LAK on r²SCAN geometries gives an O atom (bonded to 2 In and 2 Zn at 1.97 to 2.19 Å) in InGaZnO₄ quenched into the amorphous state at 270 K ps⁻¹ (pristine, quenched model 2) (remark: such values missed their lab check; a learned potential made the glass) a ¹⁷O quadrupole coupling C_Q (eQV_zz/h) of -2.38 MHz.